Calculated properties

Q: What does PBEsol on HSE06 geometries give for the model's 20 Ga atoms bonded to four P in the In0.5Ga0.5P in a stack of pseudomorphic In0.5Ga0.5P on GaAs(001) (remark: atoms' shifts narrowly missed their lab check; one small model of the interface; the alloy is an ordered stand-in; includes this model's interface dipole)?
A: The ⟨ΔEB⟩ of Ga 2p (initial state, zero at the mean line inside the GaAs) is 0.03 eV, the minimum initial-state Ga 2p core-level shift relative to the mean line inside the GaAs is 0.03 eV and the maximum initial-state Ga 2p binding energy with the mean line inside the GaAs taken as zero is 0.05 eV.

Q: What does PBEsol on HSE06 geometries give for the model's 24 Ga atoms bonded to four As in the In0.5Ga0.5As in a stack of Al2O3 on the As-terminated In0.5Ga0.5As(001) surface (remark: atoms' shifts narrowly missed their lab check; one small model of the interface; the alloy is an ordered stand-in)?
A: The ⟨ΔEB⟩ of Ga 2p (initial state, zero at the mean line inside the In0.5Ga0.5As) is -0.01 eV, the minimum initial-state Ga 2p core-level shift relative to the mean line inside the In0.5Ga0.5As is -0.34 eV and the maximum initial-state Ga 2p binding energy with the mean line inside the In0.5Ga0.5As taken as zero is 0.26 eV.

Q: What does PBEsol on HSE06 geometries give for the model's 2 Ga atoms bonded to two As, one H and one O in the GaAs in a stack of HfO2 on the Ga-terminated GaAs(001) surface (remark: atoms' shifts narrowly missed their lab check; one small model of the interface)?
A: The ⟨ΔEB⟩ of Ga 2p (initial state, zero at the mean line inside the GaAs) is -0.56 eV, the minimum initial-state Ga 2p core-level shift relative to the mean line inside the GaAs is -0.64 eV and the maximum initial-state Ga 2p binding energy with the mean line inside the GaAs taken as zero is -0.47 eV.

Task: estimate the PBEsol on HSE06 geometries result for the model's 2 Ga atoms bonded to three N and one H in the GaN in a stack of SiO2-covered GaN(1-100) (remark: atoms' shifts narrowly missed their lab check; one small model of the interface).
Answer: ⟨ΔEB⟩ of Ga 2p (initial state, zero at the mean line inside the GaN) -0.38 eV, minimum initial-state Ga 2p core-level shift relative to the mean line inside the GaN -0.43 eV and maximum initial-state Ga 2p binding energy with the mean line inside the GaN taken as zero -0.34 eV